{"formula": "amorphous InGaZnO4 of low density (5.53 g/cm³)", "case": "O atom (bonded to 1 In and 2 Ga; 2.78 Å from the defect) at an O vacancy (charge 0; the missing O was bonded to 1 In, 2 Ga and 1 Zn; nearest metals Ga at 1.7 Å, Zn at 1.8 Å, In at 2.4 Å, Ga at 2.5 Å and Ga at 3.4 Å)", "xc": "LAK on r²SCAN geometries", "remark": "such values missed their lab check; a learned potential made the glass", "¹⁷O QCC (C_Q) [MHz]": 5.38}